Computed values

monoclinic BiGa2Pd8 (C2/m) | r²SCAN | bare intraband plasma frequency ħω_p 4.91 eV | smallest principal Drude plasma energy ħω_p 4.36 eV | −ε1/ε2 at 633 nm 0.37 | solar absorptivity of the opaque material 36 % | visible light transmission (VLT) through a 10 nm film 28 % | spectral width of the hyperbolic regime 0.00 eV
cubic CuMnPd2 (Fm-3m) | r²SCAN | L* value 80 | a* value 2 | CIELAB yellow-blue coordinate b* 8 | chroma C* 8
tetragonal AgBa2Pd3Sb4 (P-4m2) | r2SCAN+rVV10 | interband part of Im ε(ω) at a photon energy of 0.5 eV 52 | interband part of Im ε(ω) at a photon energy of 0.75 eV 39 | interband part of Im ε(ω) at a photon energy of 1 eV 27 | interband part of Im ε(ω) at a photon energy of 1.25 eV 18 | interband part of Im ε(ω) at a photon energy of 1.5 eV 11 | interband part of Im ε(ω) at a photon energy of 2 eV 7.0
tetragonal AsPd5Tl (P4/mmm) | r²SCAN | interband part of Im ε(ω) at a photon energy of 0.5 eV 30 | interband part of Im ε(ω) at a photon energy of 0.75 eV 48 | interband part of Im ε(ω) at a photon energy of 1 eV 63 | interband part of Im ε(ω) at a photon energy of 1.25 eV 45 | interband part of Im ε(ω) at a photon energy of 1.5 eV 36 | interband part of Im ε(ω) at a photon energy of 2 eV 26
tetragonal Ba4InMg3 (P4/mmm) | r²SCAN | DOS at EF 0.76 per eV per atom
6H-CdI2 (P3m1) | r2SCAN+rVV10 | G 9.4 GPa | elastic modulus (E) 24.2 GPa | transverse contraction ratio 0.28 | mass per unit volume 5.65 g/cc | K 17.2 GPa | universal anisotropy index A^U 1.2 [observed: CdI2 (CdI2 type, P-3m1): shear modulus 8.51 GPa (298 K, Hill average of single-crystal elastic constants, Brillouin scattering), Poisson's ratio 0.305 (298 K, Hill average of single-crystal elastic constants, Brillouin scattering); CdI2 (phase not stated): density 5.64 g/cm³, bulk modulus 17.4 GPa]
orthorhombic CsCuHfSTe2 (Cmcm) | r2SCAN+rVV10 | atomic volume 28 Å^3/atom
orthorhombic ordered Ti3In0.25Ga0.75 (Pmmm) | r²SCAN | average Bader volume of Ti 14.2 Å^3 | average Bader volume of In 26.5 Å^3 | average Bader volume of Ga 23.7 Å^3